Calculated properties

thermal ALD of Ni2Al3 on Al-terminated Ni2Al3(10-11) from NiCp(NO), then AlCl3, then H2, doses: 10 Pa for 2 s then 100 Pa for 10 s then 100 Pa for 10 s, with 5 s purges / a mean-field microkinetic model on rev-vdW-DF2 (worse than guessing on published processes) (remark: this model missed its lab check; growth from the precursor alone may be false; the model has no sink for the precursor's carbon, so any that stays limits growth; saturation is unsure, as dense layers rebuild the surface; no growth of Ni2Al3, with solid C favoured; that may be false, as this functional puts deposition too far uphill; not yet steady) / net number of Al atoms deposited per unit area per cycle at 400 °C: -0.023 atoms/nm² / net number of Ni atoms deposited per unit area per cycle at 400 °C: -0.011 atoms/nm²